[scalar-relativistic ωB97M-V] isolated neutral He–Se diatomic system, state: lowest found, energy reference: free atoms (remark: not checked against measurements): interaction energy ΔE_int at 0.07 Å = 8233.2 eV, interaction energy ΔE_int at 0.1 Å = 4823.4 eV, interaction energy ΔE_int at 0.125 Å = 3360.9 eV, interaction energy ΔE_int at 0.15 Å = 2443.3 eV, interaction energy ΔE_int at 0.2 Å = 1395.1 eV, interaction energy ΔE_int at 0.25 Å = 861.5 eV